* cubic elpasolite Cs2KYF6: PBE computed band-gap energy 6.49 eV
* NbCoGe in Pnma: r2SCAN ΔEf -0.42 eV atom⁻¹
* Ba3MnSe5 in I4/mcm: r2SCAN+rVV10 net magnetic moment μ 0.00 Bohr magnetons per atom
* Pd3Se2S4 in C2/c: HSE06 computed band-gap energy 1.76 eV
* CsCoO2 in P4/nmm: r2SCAN+U calculated density 5.32 g/cm3, decomposition energy ΔEd (compound minus competing phases) 67 meV/atom
* FeOCl in Pca2_1: r2SCAN+rVV10 computed minimum vertical gap between the valence and conduction bands 2.06 eV
* Ni2O3 in R-3c: PBE bulk elastic modulus 215 GPa
* FeCr5S8 in C2/m: r2SCAN largest atom-resolved magnetic moment 3.25 μ_B, saturation magnetic polarisation Js 0.59 T, magnitude of the spin polarisation of the Fermi-level density of states 100 %, magnetic energy difference ΔE = E_other − EFM (lowest-energy other order) -55 meV per magnetic atom
* Mn2O3 in C2/c: r2SCAN+U calculated density 5.05 g/cm3, decomposition energy ΔEd (compound minus competing phases) 42 meV/atom; vs experiment: Mn2O3 (bixbyite, Ia-3): density = 5.1 g/cm³
* ScHfWReC4 in P3m1: r2SCAN net magnetic moment μ 0.00 Bohr magnetons per atom
* Nb2VGeB4 in P-6m2: r2SCAN calculated density 6.93 g/cm3, decomposition energy ΔEd (compound minus competing phases) 66 meV/atom, E_coh 6.45 eV atom⁻¹, electronic density of states at the Fermi level N(EF) 0.42 per eV per atom
* CeMgCo4 in F-43m: PBE ΔEf -0.12 eV atom⁻¹
* LuRhPdSn in F-43m: r2SCAN ΔEf -0.85 eV atom⁻¹
* La4Pt3 in I-43d: PBE volume per atom 27.6 Å^3/atom
* Ra3FeIrO7 in I4mm: r2SCAN+U largest atom-resolved magnetic moment 3.81 μ_B, saturation magnetic polarisation Js 0.00 T, magnitude of the spin polarisation of the Fermi-level density of states 0.0 %, magnetic energy difference ΔE = E_other − EFM (lowest-energy other order) -59.4 meV per magnetic atom
* Rb3Cr4F12 in R-3, element: Cr: PBEsol+U+V (U and V by linear response) PBEsol+U+V max. site moment 3.14 μ_B
* LiFeCoGe in F-43m: r2SCAN magnetic energy difference ΔE = E_other − EFM (lowest-energy other order) 130 meV per magnetic atom
* Mg2PtSi in P63/mmc: PBE calculated density 6.55 g/cm3, decomposition energy ΔEd (compound minus competing phases) -71 meV/atom, E_coh 3.88 eV atom⁻¹, electronic density of states at the Fermi level N(EF) 0.24 per eV per atom
* MoSn2 in I4/mcm: r2SCAN volume per atom 20.8 Å^3/atom
* hexagonal ZnIn2S4 in P6_3mc: PBE calculated density 4.16 g/cm3, decomposition energy ΔEd (compound minus competing phases) 62 meV/atom, E_coh 3.15 eV atom⁻¹; vs experiment: ZnIn2S4 ((III)a layered polytype, R3m): density = 4.38 g/cm³
* NaNO in P-1: r2SCANh net magnetic moment μ 0.00 Bohr magnetons per atom
* HfMnAs in P4/nmm: r2SCAN ΔEf -0.73 eV atom⁻¹
* RbCoS2 in C2/c: r2SCAN calculated density 3.31 g/cm3, decomposition energy ΔEd (compound minus competing phases) 13 meV/atom, E_coh 3.68 eV atom⁻¹, electronic density of states at the Fermi level N(EF) 0.25 per eV per atom
* olivine MnPO4: r2SCAN+U+rVV10 net magnetic moment μ 0.00 Bohr magnetons per atom